r²SCAN ΔSCF on r²SCAN+rVV10 geometries predicts that a surface Ni atom (bonded to 4 Si, and to C and Ni of the adsorbate; 0.3 Å above the adsorbate-free surface's top heavy atom) beside intact adsorbed Ni(CO)4 on pristine NiSi(010) in the Pnma setting with b as the smallest lattice parameter (coverage 0.89 per nm²) (remark: its lab check passed, but had no case like this; the thin slab distorts; the surface is metastable, as it has a lower form; partly dissociated, with a bond stretched by over 18%; at best metastable, as a reacted form is lower) has a Ni 2p3/2 chemical shift referenced to the substrate's own Ni 2p3/2 line of 0.05 eV, an initial-state term of ΔE$_{B}$(Ni 2p3/2) relative to the substrate line of -0.01 eV and a screening component of the substrate-referenced nickel 2p3/2 binding-energy shift of 0.06 eV.